{"compound": "RhCl* dissociation to Rh* and Cl* on the Rh(100) surface", "method": "r²SCAN+rVV10//rev-vdW-DF2", "remark": "the same calculation in rev-vdW-DF2 missed its lab check", "ETS − EIS, with the adsorbed reactant as initial state [eV]": 0.08}
{"compound": "dissociation of adsorbed MoO2Br2 into adsorbed MoO2Br and Br on B-precovered Mo(110) (23.2 B atoms per nm²)", "system": "1.12 nm² cell", "method": "r²SCAN+rVV10//rev-vdW-DF2", "remark": "the same calculation in rev-vdW-DF2 missed its lab check on clean surfaces' barriers; a ligand has nearly left the adsorbed molecule; the saddle has no imaginary mode on a rigid slab", "ETS − EIS, with the adsorbed reactant as initial state [eV]": 0.07}
{"compound": "reaction Ru(Me-amd)2(CO)2* → Ru(CH3NC(CH3)NCH2)(Me-amd)(CO)2* + H* on Ru(10-15) precovered with 5.9 CH3 per nm²", "system": "1.69 nm² cell, Me-amd: N,N'-dimethylacetamidinate", "method": "r²SCAN+rVV10//rev-vdW-DF2", "remark": "the same calculation in rev-vdW-DF2 missed its lab check on clean surfaces' barriers; the layer rearranges into a higher form than its reference, and a lower one may exist; the search may have missed a lower arrangement of the layer", "ETS − EIS, with the adsorbed reactant as initial state [eV]": 1.19, "apparent activation barrier, referenced to the gas-phase reactant [eV]": -1.46, "ΔETS relative to the clean surface (gas-phase reference for both) [eV]": 4.16}
{"compound": "*IrH(PF3)4 → *Ir(PF3)4 + *H on NH*-precovered Ir(111), 5.6 NH* nm⁻²", "system": "1.61 nm² cell", "method": "rev-vdW-DF2", "remark": "this method missed its lab check on clean surfaces' barriers; the layer has a lower arrangement that the search missed; the search may have missed a lower arrangement of the layer", "ETS − EIS, with the adsorbed reactant as initial state [eV]": 0.54, "apparent activation barrier, referenced to the gas-phase reactant [eV]": -0.24}
{"compound": "the reaction Ni(PF3)4* → Ni(PF3)3* + PF3* on Al/Ni-terminated NiAl(110) precovered with 11.0 H per nm²", "system": "1.64 nm² cell", "method": "optB88-vdW//rev-vdW-DF2", "remark": "the same calculation in rev-vdW-DF2 missed its lab check on clean surfaces' barriers", "ETS − EIS, with the adsorbed reactant as initial state [eV]": 1.22, "apparent activation barrier, referenced to the gas-phase reactant [eV]": 0.48, "ΔETS relative to the clean surface (gas-phase reference for both) [eV]": -0.09}
{"compound": "*CH3NCH2 → *CH3NCH + *H on the Co/Si-terminated CoSi2(110) facet", "method": "RPBE//rev-vdW-DF2", "ETS − EIS, with the adsorbed reactant as initial state [eV]": 0.70, "apparent activation barrier, referenced to the gas-phase reactant [eV]": -0.42}
{"compound": "H atom transfer from adsorbed CHOH to the Al-terminated Ni2Al3(10-11) surface, leaving HCO*", "method": "RPBE//rev-vdW-DF2", "ETS − EIS, with the adsorbed reactant as initial state [eV]": 0.81}